Co (space group Fm-3m, cubic), Ar trapped at a vacancy, FM spin configuration by PBEsol on rescaled RPBE geometries (remark: not checked against measurements; the small cell strains the interstitial, raising its energy) → log10 of the vacancies per host atom needed to trap half of the Ar (100 °C) -71.7, log10 of the vacancies per host atom needed to trap half of the Ar (400 °C) -40.1, log10 of the vacancies per host atom needed to trap half of the Ar (800 °C) -25.3